harmonic transition-state theory on r2SCAN+rVV10//rev-vdW-DF2 predicts that SiHOH(ads) → SiOH(ads) + H(ads) on the Ru(10-11) surface (remark: the same calculation in rev-vdW-DF2 missed its lab check on barriers) has a log10 of the reverse rate constant in s⁻¹ at 300 °C, per site at unit coverages of 4.6.
rev-vdW-DF2//r2SCAN+rVV10 gives the reaction Si2H6(g) → SiH3* + SiH3* (dissociative adsorption) at the two atoms of one dimer (bare Si and bare Si) on H-covered silicon (001) surface with 2×1 periodicity, apart from the reaction site, containing one P atom in the nearest like top-layer site not bonded to the reaction site (no hydrogen adsorbed on phosphorus, 2.36 nm^2 supercell) (remark: r2SCAN+rVV10 missed its lab check on barriers) an activation energy from the adsorbed state of 0.52 eV, a transition-state energy relative to the separated reactants of 0.08 eV, an activation energy of the reverse reaction of 2.59 eV and an effective energy barrier (largest climb from any state to any later state on the path) of 0.52 eV.